## Au3Pd2La2 [C2/m]
r²SCAN results
ΔEf: -0.85 eV/atom

## In5Ga3Se7S [P3m1]
r2SCAN+D3(BJ) results
electron band mass: 0.17 m_0